First-principles data

formula	symmetry	theory	result
orthorhombic BaIn₂Te₄	#66	HSE	calculated least direct gap 1.84 eV; calculated band gap with spin-orbit coupling 1.40 eV; calculated least direct gap with spin-orbit coupling 1.73 eV
Nb4ZnGeC2	P-6m2	r²SCAN	volume 14 Å³/atom
hexagonal Mg₄RhPdSi₂	#187	r²SCAN	field gradient Vzz (Rh) 4.43 ×10²¹ V/m²; field gradient's asymmetry (Rh) 0.00; field gradient Vzz (Pd) 6.90 ×10²¹ V/m²; field gradient's asymmetry (Pd) 0.00; quadrupole coupling size (Pd) 110 MHz; highest NQR line (Pd) 33.0 MHz
monoclinic PdAg₄	#12	r²SCAN	mean Bader charge (Pd) -0.23 e; mean Bader charge (Ag) 0.06 e